Simulation summary

[HSE (33% exact exchange) defect energies in mass action] cadmium-doped GaSb with a dopant concentration of 10^19.88 cm⁻³, grown at 700 °C and anion share 0.9: log10 of the holes per cm³ = 19.88, log10 of the solubility per cm³ = 20.06, supersaturation = -0.0928 eV
[r2SCAN] GaAs, doped with 10^17.85 cm⁻³ Ge, grown at 1000 °C with anion share 0 and 10^−3.5 bar of hydrogen, annealed at 350 °C: log10 of the holes per cm³ = 18.08, acceptor level = 0.0323 eV, log10 of the compensating charge per cm³ = 12.89, supersaturation = -1.14 eV
[r2SCAN] 450 °C-annealed AlAs with a GaAs content of 40% and beryllium doping of 10^19.3 cm⁻³ (growth conditions: 600 °C, anion share 1, 10^−1 bar hydrogen): log10 of the holes per cm³ = 19.30, supersaturation = 0.160 eV
[r2SCAN] GaSe grown at 900 °C and anion share 1 with Be and O doping concentrations of 10^16.6 and 10^16 cm⁻³: log10 of the holes per cm³ = 16.15, log10 of the compensating charge per cm³ = 14, supersaturation = 0.256 eV